Calculated properties

crystal & system & method & remark & high-temperature end of the ALD window for a scan from 50 to 400 °C [°C] \\
\hline
thermal ALD recipe for Ru on Ru(101̄5) (pulse order: (EtCp)Ru(DMPD), HCOOH) & doses: 10 Pa for 2 s then 100 Pa for 10 s, with 5 s purges, dmpd: 2,4-dimethylpentadienyl & a mean-field microkinetic model on rev-vdW-DF2 (worse than guessing on published processes) & this model missed its lab check; every site acts as a step edge in the model; the precursor already loosens a ligand as it lands; the model has no sink for the precursor's carbon, so any that stays limits growth; no sign that the precursor is stable; rests on which adsorbates are assumed to crowd each other; the precursor may go on decomposing, so the real window may end far lower; the film may be impure & 400 \\